First-principles data

According to HISS, Ti_Hf near the a-HfO₂/a-SiO₂ interface (0.4 Å deep in the a-HfO₂ layer measured from interface 2, bonded to 7 O) (remark: one site in one model; a metastable level in HSE06; the glass itself may hold the carrier; includes a wider rearrangement of the stack; not converged with the cell's size; the same calculation in HSE06 missed its lab check) has a Fermi level above the amorphous HfO₂ VBM at which charge states -2 and -3 have equal formation energy of 5.53 eV. According to HSE06 hybrid DFT, a-HfO₂/a-In₃GaZn₂O₈ interface with a nearby oxygen vacancy (a-In₃GaZn₂O₈ side, 5.5 Å from interface 2, local coordination 1 Ga + 1 In + 1 Zn) (remark: one site in one model; one charge is only metastable; the glass itself may hold the carrier; a nearby site is lower; a lower state of another sort isn't counted; not converged with the cell's size; a lower structure may be missing; this method missed its lab check) has a Fermi level above the amorphous HfO₂ VBM at which charge states +2 and 0 have equal formation energy of 2.70 eV and a (+2/0) charge transition level below the CBM of amorphous HfO₂ of 2.85 eV. According to TASK, a-HfO₂/a-Al₂O₃ interface with a nearby oxygen vacancy (at a depth of 0.3 Å in amorphous Al₂O₃ from interface 2, with 1 Al and 2 Hf nearest neighbors) (remark: one site in one model; a metastable level in HSE06; the same calculation in HSE06 missed its lab check) has a Fermi level above the amorphous HfO₂ VBM at which charge states +1 and 0 have equal formation energy of 3.01 eV. At the HSE06 hybrid DFT level, an O vacancy near the interface of amorphous HfO2 on amorphous InGa3Zn2O8 (4.4 Å into the amorphous HfO2 from interface 1, at a site bonded to 3 Hf) (remark: one site in one model; one charge is only metastable; the defect moves or rebonds away from this site; a lower structure may be missing; this method missed its lab check) shows a Fermi level above the amorphous HfO₂ VBM at which charge states +2 and 0 have equal formation energy of 4.62 eV and a (+2/0) charge transition level below the CBM of amorphous HfO₂ of 0.93 eV.